rhombohedral ordered InP$_{0.5}$Sb$_{0.5}$ (space group R3m, No. 160) | revTPSS | density of states within about 0.4 eV of the Fermi energy 0.067 states/eV per atom
TaSe$_{2}$ (tantalum diselenide), freestanding sheet | PBE+D3(BJ) | work function 5.4 eV
orthorhombic AlInGaP$_{2}$As (space group Pmm2, No. 25), 1:1 superlattice | PBE (remark: doubtful) | total (electronic + ionic) dielectric constant 14
cubic antiperovskite Sr$_{3}$SnO | r2SCAN | volume 27 Å³ per atom